First-principles data

| compound | space group | functional | remark | formation enthalpy [eV atom⁻¹] |
|---|---|---|---|---|
| Ba3 Cd1 Rh6 Zn2 | C2/m | MS-PBEl | doubtful: it includes the strain energy of another functional's geometry | -0.22 |
| N1 Nb1 O2 Sr1 | Ima2 | optB88-vdW | doubtful: it includes the strain energy of another functional's geometry | -2.72 |